Simulation summary

Compound; Symmetry; Case; Functional; Remark; Result
ordered Zr0.75Ti0.25S2; -; neutral zirconium vacancy (V(Zr)) in a sheet, 36-atom cell; r2SCAN+D3(BJ)-ATM; -; "computed maximum bandgap in the neighbourhood of the Fermi energy 1.275 eV; computed occupied-unoccupied gap 1.275 eV"
Ti2ZrBa3O9; No. 38; neutral zirconium interstitial (Zr(i)), 30-atom cell; DD-PBE0; -; "computed maximum bandgap in the neighbourhood of the Fermi energy 3.004 eV; computed occupied-unoccupied gap 0.000 eV"
CrSrLiF6; No. 149; neutral strontium interstitial (Sr(i)), 27-atom cell; DD-RSH-CAM; doubtful; computed maximum bandgap in the neighbourhood of the Fermi energy 8.514 eV
TaLaBa2O6; No. 12; scandium on the tantalum site (Sc(Ta)), 1 in 4; r2SCAN+rVV10; -; "computed maximum bandgap in the neighbourhood of the Fermi energy 3.799 eV; computed occupied-unoccupied gap 0.000 eV"